Q: What does DFT-PBEsol give for Sc8BiSbTe6 in Fmm2?
A: The mean atomic volume is 25.0 Å³ per atom.

Q: What does DFT-PBEsol give for Sc3RhAl3Si2 in P-62m?
A: The mean atomic volume is 16.7 Å³ per atom.

Q: What does r2SCAN+rVV10 give for Ti2CoNi3Al10 in Amm2?
A: The mean atomic volume is 13.5 Å³ per atom.

Task: estimate the PET-OMAD-S (machine-learned potential) result for YSc4Pd5 in P4/mmm.
Answer: mean atomic volume 18.0 Å³ per atom

Task: estimate the PET-MAD-S 1.6 (machine-learned potential) result for Cs2PbF2Cl2 in I4/mmm.
Answer: mean atomic volume 29.7 Å³ per atom

Q: What does EAM (force field) give for Ti3W in Cmcm?
A: The mean atomic volume is 17.3 Å³ per atom.

Task: estimate the DFT-r2SCAN result for Nb3Se in Pm-3n.
Answer: mean atomic volume 16.9 Å³ per atom

Task: estimate the r2SCAN+rVV10 result for Sr2La4Sn3O2 in I4/mmm.
Answer: mean atomic volume 29.7 Å³ per atom

Task: estimate the DFT-r2SCAN result for Rh2Au3Zn4 in P-3m1.
Answer: mean atomic volume 14.7 Å³ per atom

Q: What does r2SCAN+D3(BJ)-ATM give for Au5Cu in Cmmm?
A: The mean atomic volume is 16.5 Å³ per atom.

Q: What does DFT-r2SCAN give for TaMn3Cr2 in Cmmm (remark: doubtful)?
A: The mean atomic volume is 14.5 Å³ per atom.

Q: What does r2SCAN+D3(BJ) give for ordered Zr0.75Ti0.25Se2 in R-3m?
A: The mean atomic volume is 25.3 Å³ per atom.

Task: estimate the DFT-PBEsol result for In5N3As2 in R-3m.
Answer: mean atomic volume 16.3 Å³ per atom

Task: estimate the Stillinger-Weber (force field) result for ordered Cd0.25Hg0.25Zn0.5S in I-4.
Answer: mean atomic volume 22.3 Å³ per atom

Task: estimate the EAM (force field) result for Pd3Cu in P6_3/mmc.
Answer: mean atomic volume 14.2 Å³ per atom

Task: estimate the PET-OMat-S (machine-learned potential) result for Pt2InGa3 in Pn-3m.
Answer: mean atomic volume 19.5 Å³ per atom